Computed values

Formula; Case; Functional; Remark; per-cell infrared absorption intensity summed over x and y in the surface plane [km/mol]
(101) surface of α-cristobalite SiO2 with 4.9 Q³ silanols/nm²; "band of the bend of OH bonded to Si and Zr (mixed with the Si-O stretch of OH bonded to Si; one mode per cell) at the reacting site before the step Zr-O-H* + Hf(NMe2)4 → Zr-O-Hf(NMe2)3* + HNMe2 (earlier: ZrCl4 binds at O-H and loses Cl as HCl, then H2O replaces the grafted group's Cl with OH, releasing HCl (three times)), cell area 1.6 nm²"; PBEsol; "not checked against measurements; rough, from few k-points"; 250